First-principles data

revPBE run on tetragonal tin(IV) oxide (SnO2) [P42/nmc] (remark: doubtful) finished: static dielectric constant = 74.4 [lab value: SnO2 (P42/mnm): static permittivity = 9 (ceramic)]
r2SCAN+rVV10 run on Pd4GeSi [P-6m2] finished: volume = 14.3 Å³ per atom